At the r2SCAN+rVV10 level, Cd11MoAs24 (P2, #3) shows a magnetic moment of 0.0 μB per atom.
According to r²SCAN, Ta2LiN3 (P6_3/mcm, #193) has a magnetic moment of 0.0 μB per atom.
At the r²SCAN level, Ni3Np2Si5 (Ibam, #72) shows a magnetic moment of 0.0 μB per atom.
According to GGA-PBEsol, Hf48Mg15GeN16 (Fmm2, #42) has a magnetic moment of 0.0 μB per atom.
According to r²SCAN, MgNi4O8 (R-3m) has a magnetic moment of 0.0 μB per atom.
According to r²SCAN, SmHfF7 (P21/c) (remark: 4f moments left out) has a magnetic moment of 0.0 μB per atom.
At the r²SCAN level, Zn4Pt2U (P4_2/mnm, #136) shows a magnetic moment of 0.0 μB per atom.
At the r²SCAN level, Ca2In (Pnma) shows a magnetic moment of 0.0 μB per atom.
At the r²SCAN level, InMgF5 (C2/c, #15) shows a magnetic moment of 0.0 μB per atom.
According to r²SCAN, Rb2Ti6O13 (rubidium hexatitanate) (C2/m, #12) has a magnetic moment of 0.0 μB per atom.
At the r²SCAN level, NiSc3Si3 (Pnma, #62) (remark: the magnetic order is undecided) shows a magnetic moment of 0.0 μB per atom.
At the r2SCAN+U level, NiZnAs2O7 (P2_1/c, #14) shows a magnetic moment of 0.0 μB per atom.